Calculated properties

rhombohedral ordered Ba₀.₅Sr₀.₅F [R3̄m] | r²SCAN | ΔHf -3.12 eV per atom